DFT results

| Crystal | Case | Method | Remark | Result |
|---|---|---|---|---|
| hydroxyl-terminated α-Al2O3(0001) at a bridging OH coverage of 15.3 nm⁻² | Al atom (in AlHO; bonded to O, and to 3 O of the surface) of the adsorbed product of the step (O)2AlCl* + H2O → (O)2Al(OH)* + HCl (earlier: AlCl3 monomer binds at O-H and loses Cl as HCl, then the grafted group loses Cl as HCl to another O-H), coverage 0.73 per nm² | HSE06 ΔSCF on r2SCAN+rVV10 geometries | its lab check passed, but had no case like this; its calibration, in a metal, may not carry over; the product may have lower forms | Al 2p3/2 core-level binding energy (CLBE, from the surface's pre-adsorption vacuum level, aligned to one measured peak) 77.42 eV |
| uncovered (111) face of aluminum | surface Al atom (bonded to 9 Al, and to O of the adsorbate; 0.2 Å above the adsorbate-free surface's top heavy atom) beside the adsorbed product of the step AlMe2(OiPr) → AlMe(OiPr)* + Me*, coverage 0.91 per nm² | PBEsol ΔSCF on r2SCAN+rVV10 geometries | its lab check passed, but had no case like this; the product may have lower forms | Al 2p3/2 core-level binding energy relative to E_F (calibrated against one experimental peak) 73.15 eV; Al 2p3/2 CLS relative to the substrate component 0.51 eV |
| AlN(0001) with 3/4 ML of F (1 ML = one per top-layer Al atom) | surface Al atom (bonded to 3 N and F; 1.8 Å below the adsorbate-free surface's top heavy atom; one of 2 alike) beside intact adsorbed SiH4, coverage 1.00 per nm² | PBEsol ΔSCF on r2SCAN+rVV10 geometries | its lab check passed, but had no case like this; the slab has an unscreened polarization field; the slab's own field lowers the top's lines by roughly 0.55 eV against the substrate's; its calibration, in a metal, may not carry over; a bond of the surface opens | Al 2p3/2 core-level binding energy (CLBE, from the surface's pre-adsorption vacuum level, aligned to one measured peak) 80.68 eV |